First-principles data

compound & symmetry & case & theory & remark & result \\
\hline
gold & Fm$\bar{3}$m, no. 225 & O bound to a monovacancy & PBEsol on rescaled r²SCAN geometries & not checked against measurements & log10 of the vacancies per host atom needed to trap half of the O (100 °C) -9.4; log10 of the vacancies per host atom needed to trap half of the O (400 °C) -5.6; log10 of the vacancies per host atom needed to trap half of the O (800 °C) -3.9 \\
180° wall between polar domains on the (31$\bar{4}$0) plane of wurtzite CuBr & - & kinked IDB*, kink spacing 3½ cells, migrating by kink motion, -3% biaxial strain perpendicular to the polar axis & GGA-PBEsol & not checked against measurements & change in polarization across the wall 68.8 μC/cm² \\
rock salt magnesium oxide & - & Au$_{\mathrm{Mg}}$, ground-state configuration in each charge state & HSE06 hybrid DFT & not checked against measurements & change in formation energy at a hydrostatic volume change of -1.5% (charge -1, Fermi level at the valence band top) 232 meV; change in formation energy at a hydrostatic volume change of +1.5% (charge -1, Fermi level at the valence band top) -224 meV; change in formation energy at -2% biaxial strain in the (001) plane in the most favourable orientation (charge -1, Fermi level at the valence band top) 360 meV; change in formation energy at +2% biaxial strain in the (001) plane in the most favourable orientation (charge -1, Fermi level at the valence band top) -466 meV; change in formation energy at -1% strain under uniaxial stress along [110] in the most favourable orientation (charge -1, Fermi level at the valence band top) 63 meV; change in formation energy at +1% strain under uniaxial stress along [110] in the most favourable orientation (charge -1, Fermi level at the valence band top) -147 meV \\
AlCl3 adsorbed on Al/Sc-terminated Al3Sc(111) & - & - & detailed balance with unit sticking on optB88-vdW//rev-vdW-DF2 & the same calculation in rev-vdW-DF2 missed its lab check on binding energies & log10 of the desorption rate constant in s⁻¹ (200 °C) -3.0; log10 of the desorption rate constant in s⁻¹ (300 °C) 0.2; log10 of the desorption rate constant in s⁻¹ (400 °C) 2.5 \\
Al(CH$_{3}$)$_{3}$* dissociation to Al(CH$_{3}$)$_{2}$* and CH$_{3}$* on Al–Co-terminated CoAl(110) with an adlayer of 14.3 Al atoms nm⁻² & - & supercell area of 0.91 nm² & r²SCAN+rVV10//rev-vdW-DF2 & the same calculation in rev-vdW-DF2 missed its lab check on clean surfaces' barriers; no saddle, as the path falls straight to the products; the slab's lower magnetic state isn't used; DFT didn't follow the whole path; the top lies below the separated reactants or products & energy of the proposed path's top relative to the gas-phase reactant -1.51 eV \\
dissociative electron attachment to gas-phase GaHCl yielding GaCl⁻ + H & - & - & CCSD(T)//ωB97X-D3(BJ) & not checked against measurements & thermochemical threshold energy at 0 K 0.74 eV \\
amorphous In-Zn oxide (In:Zn = 1:3) & - & Zn atom (bonded to 4 O; 3.99 Å from the defect) (the lower in coupling of 2 such) at an O vacancy holding one H (charge -1; as H on metal; the missing O was bonded to 1 In and 3 Zn; nearest metals Zn at 1.5 Å, Zn at 1.7 Å, Zn at 1.8 Å, Zn at 2.6 Å and Zn at 2.9 Å) & r2SCAN meta-GGA & such values missed their lab check; a learned potential made the glass; metals trap two of the electrons, and in HSE06 such forms are almost never as stable as charge +1 & quadrupole coupling C_Q of ⁶⁷Zn -20.6 MHz; field-gradient asymmetry η 0.87 \\
bixbyite-structure Y$_{2}$O$_{3}$(111) fluorinated to 3.1 F per nm² & - & reaction YCl2* + F* + SiCl4(g) → YCl3* + SiFCl3(g) at a top Y atom (originally bonded to 3 O and 3 F), 1.94 nm² supercell & RPBE//r²SCAN+rVV10 & not checked against measurements; a state may be metastable & reaction energy of the ligand's uptake -0.17 eV \\
gas-phase reaction TiF$_{4}$ + HI → TiF$_{3}$I + HF & - & - & ωB97M-V//ωB97X-D3(BJ) & this method missed its lab check on activation energies & activation enthalpy at 298 K (from separated reactants, singlet path) 68.3 kJ/mol \\
Si on Mo's site in free-standing monolayer 2H-MoTe2 & - & - & dielectric-dependent range-separated hybrid r²SCAN & the defect holds the carrier little better than the perfect sheet does; a charge is only barely stable; such values missed their lab check & transition level above valence band (-1/-2) 1.77 eV; transition level below conduction band (-1/-2) 0.13 eV; transition level relative to the vacuum level (-1/-2) -3.63 eV \\
Ru(10$\bar{1}$1) with adsorbed CH$_{3}$NC(C)O & - & - & optB88-vdW//rev-vdW-DF2 & the same calculation in rev-vdW-DF2 missed its lab check & formation energy (against CH4(g), H2O(g), NH3(g) and H2(g)) 2.69 eV \\
single CH$_{4}$ molecule on pristine unsupported hexagonal BL SiO$_{2}$ & - & at the vdW adsorption minimum & HSE06-D3(BJ) on r²SCAN+rVV10 geometries & - & computed gap between the filled and empty levels at Γ (in a periodic sheet of 84 atoms) 7.34 eV \\
amorphous Si$_{3}$N$_{4}$ film surface with NH$_{2}$ and NH site densities of 4.3 and 4.3 nm⁻², respectively & - & reaction [C5H7O2]* + MoCl5 → Cl* + [C5H7O2]MoCl4 at a full inhibitor layer of acetylacetone (enol) (bound by Hacac + NH2* → C5H7O2* + NH3; 3.4 per nm²), lateral cell area 1.16 nm², under 10 Pa of gas & transition-state theory on r²SCAN+rVV10 & not checked against measurements; a higher saddle may lie on the way; from a constrained structure, not a true saddle; its edge-sharing tetrahedra may be unusually reactive; one patch of a glass that a learned potential made; the slab has a lower form; with estimated vibrations & log10 of the net rate per site in s⁻¹, ignoring competing reactions (250 °C) -27.5; log10 of the net rate per site in s⁻¹, ignoring competing reactions (400 °C) -21.8; log10 of the net rate per site in s⁻¹, ignoring competing reactions (550 °C) -18.2 \\
initially clean InP(110) with 2.0 adsorbed HCl molecules per nm² & - & removal of one surface atom as InCl3(g), 1.47 nm² supercell & RPBE//r²SCAN+rVV10 & not checked against measurements; an upper bound & removal energy (at the easiest site found, with any ligands taken from the surface) 2.35 eV \\
bcc Mo symmetric tilt Σ9 (221)/[1$\bar{1}$0] GB with B solute & - & one impurity atom per 0.89 nm² & r2SCAN meta-GGA & not checked against measurements & free-surface segregation energy from an interstitial site in bulk Mo (negative if bound) (solute left where the cleavage finds it) -2.21 eV \\
layered hexagonal (held flat) Ga0.75Sc0.25N with In on 12.5% of the cation sites & - & stress-free, one quasi-random Ga30Sc12In6N48 cell & DFT-LDA & not checked against measurements & energy relative to the wurtzite phase 234.8 meV per formula unit \\